First-principles data

| formula | symmetry | system | functional | remark | result |
|---|---|---|---|---|---|
| corundum (Al₂O₃) | - | Fe interstitial (Feᵢ), total spin moment of 3 μB in the +1 charge state and 2 μB in the 0 charge state | r2SCAN meta-GGA | this method missed its lab check | charge-state transition level (0/+) referenced to the VBM 5.66 eV; charge-state transition level (0/+) under the CBM 1.49 eV |
| orthorhombic perovskite PbZrO₃ | Pbam, no. 55 | Mn interstitial (Mnᵢ) | r²SCAN with HSE06 band edges | a lower state may be missing; less sure for a partly filled d or f shell; a charge may not be stable; the host's gap is unsure | charge-state transition level (+/2+) referenced to the VBM 3.27 eV; charge-state transition level (+/2+) under the CBM 0.58 eV; charge-state transition level (0/+) referenced to the VBM 3.46 eV; charge-state transition level (0/+) under the CBM 0.39 eV; charge-state transition level (-/0) referenced to the VBM 3.51 eV; charge-state transition level (-/0) under the CBM 0.35 eV |
| anatase (TiO₂) | - | Sn replacing Ti (Sn_Ti), total spin moment of 1 μB in the +1 charge state and 0 μB in the 0 charge state | r2SCAN meta-GGA | one charge would lose its carrier to a band; the host itself traps this carrier about as well; this method missed its lab check | charge-state transition level (0/+) referenced to the VBM -0.03 eV; charge-state transition level (0/+) under the CBM 2.55 eV |
| rhombohedral LaAlO3 | R-3c | Ca on La's site next to a vacancy of O, in its lowest form at each charge | r2SCAN meta-GGA | not checked against measurements | charge-state transition level (0/+) referenced to the VBM 3.02 eV |
| rutile GeO₂ | P4₂/mnm, no. 136 | C replacing O (C_O) | DD-RSH-CAM | an unsure finite-size correction; the host's gap may be too wide | charge-state transition level (4+/6+) referenced to the VBM 2.61 eV; charge-state transition level (4+/6+) under the CBM 2.59 eV |
| ordered Mg₀.₁₂₅Zn₀.₈₇₅Se | F4̄3m, no. 216 | Si replacing Se (Si_Se), ordered alloy, 16e site, 4 Zn neighbours at a mean 2.47 Å | HSE06 hybrid DFT | the host's gap may be too narrow | charge-state transition level (2-/-) referenced to the VBM 2.05 eV; charge-state transition level (2-/-) under the CBM 0.44 eV |
| 2H-AlN | - | Au replacing Al (Au_Al), total spin moment of 1 μB in the -1 charge state and 0 μB in the -2 charge state | HSE06 hybrid DFT | - | charge-state transition level (2-/-) referenced to the VBM 2.74 eV; charge-state transition level (2-/-) under the CBM 2.85 eV |
| ferroelectric LiNbO₃ | R3c, no. 161 | Pd replacing Li (Pd_Li) | HSE06 hybrid DFT | less sure for a partly filled d or f shell; the host's gap is unsure | charge-state transition level (+/3+) referenced to the VBM 2.44 eV; charge-state transition level (+/3+) under the CBM 2.69 eV; charge-state transition level (0/+) referenced to the VBM 3.49 eV; charge-state transition level (0/+) under the CBM 1.64 eV; charge-state transition level (-/0) referenced to the VBM 3.81 eV; charge-state transition level (-/0) under the CBM 1.32 eV |
| ordered Mg₀.₇₅Cd₀.₂₅Te | P4̄3m, no. 215 | Ag replacing Cd (Ag_Cd), ordered alloy | HSE06 hybrid DFT | spin-orbit coupling matters here, and is left out; less sure for a partly filled d or f shell; the host's gap may be too narrow | charge-state transition level (-/0) referenced to the VBM 0.53 eV; charge-state transition level (-/0) under the CBM 2.23 eV |
| 4H-SiC | P63mc | Mg on Si's site next to interstitial C, in its lowest form at each charge | HSE06 hybrid DFT | not checked against measurements | charge-state transition level (2-/-) referenced to the VBM 2.47 eV; pressure coefficient of ε(-1/-2) − E_V 3 meV/GPa; pressure coefficient of the depth of the (-1/-2) charge transition level below the conduction band edge -1 meV/GPa |
| cubic Y2O3 | Ia-3 | Ge on Y's site next to Zr on Y's site, in its lowest form at each charge | r2SCAN meta-GGA | not checked against measurements | charge-state transition level (2-/-) referenced to the VBM 4.34 eV; pressure coefficient of ε(-1/-2) − E_V 25 meV/GPa; pressure coefficient of the depth of the (-1/-2) charge transition level below the conduction band edge 2 meV/GPa |
| cubic BAs | - | I replacing As (I_As) | r²SCAN with HSE06 band edges | - | charge-state transition level (+/2+) referenced to the VBM 0.89 eV; charge-state transition level (+/2+) under the CBM 0.94 eV; charge-state transition level (0/+) referenced to the VBM 1.52 eV; charge-state transition level (0/+) under the CBM 0.30 eV |
| stibnite Sb₂S₃ | - | Ca replacing Sb (Ca_Sb), Wyckoff position 4c, coordinated by 6 S at an average distance of 2.84 Å | DD-RSH-CAM | a lower state may be missing; this method missed its lab check | charge-state transition level (-/+) referenced to the VBM 0.53 eV; charge-state transition level (-/+) under the CBM 1.28 eV |
| hafnon (HfSiO₄) | - | Mn interstitial (Mnᵢ) | HSE06 hybrid DFT | a lower state may be missing; less sure for a partly filled d or f shell; a charge may not be stable; the host's gap may be too narrow; this method missed its lab check | charge-state transition level (-/0) referenced to the VBM 6.15 eV; charge-state transition level (-/0) under the CBM 1.10 eV; charge-state transition level (2-/-) referenced to the VBM 6.25 eV; charge-state transition level (2-/-) under the CBM 0.99 eV; charge-state transition level (3-/2-) referenced to the VBM 6.40 eV; charge-state transition level (3-/2-) under the CBM 0.85 eV |
| wurtzite BeO | - | Gd replacing Be (Gd_Be) | HSE06 hybrid DFT | the host's gap may be too narrow; the carriers may be the host's own; this method missed its lab check; 4f levels left out | charge-state transition level (0/+) referenced to the VBM 7.59 eV; charge-state transition level (0/+) under the CBM 1.97 eV |
| Si₂CN₄ | Aea2, no. 41 | Cu interstitial (Cuᵢ) | G0W0 from r²SCAN + r²SCAN relaxation energies | a lower state may be missing; less sure for a partly filled d or f shell; an unsure finite-size correction; the carriers may be the host's own; a charge may not be stable; the host's gap may be too narrow; not converged with the cell's size; not checked against measurements | charge-state transition level (3-/2-) referenced to the VBM 5.50 eV |